Simulation summary

## reactant complex of the gas-phase ligand exchange SiH(N(CH3)2)3 + AlCl3 → SiHCl(N(CH3)2)2 + Al(N(CH3)2)Cl2, singlet
PBE0-D3(BJ)//ωB97X-D3(BJ) results
remark: not checked against measurements
relative enthalpy ΔH at 298 K (isolated reactants taken as zero): -151.2 kJ mol⁻¹

## reactant complex of the gas-phase ligand exchange PtH2(MeCp)(CH3) + BH3 → PtH3(MeCp) + BH2CH3, singlet
ωB97M-V//ωB97X-D3(BJ) results
remark: not checked against measurements
relative enthalpy ΔH at 298 K (isolated reactants taken as zero): -37.6 kJ mol⁻¹